Calculated properties

cubic La3Al (Pm-3m); r2SCAN; formation energy -0.22 eV per atom
cubic Rh4Sn3Pb5 (P-43m); r2SCAN (remark: without LO-TO splitting); maximum zone-center phonon frequency (no LO-TO splitting) 153 cm-1